optB88-vdW//rev-vdW-DF2 predicts that adsorbed Mo(CO)4 on Mo(110) (remark: the same calculation in rev-vdW-DF2 missed its lab check) has an E$_{f}$ (vs. Mo(s), CH$_{4}$(g), H$_{2}$O(g), H$_{2}$(g)) of 3.33 eV.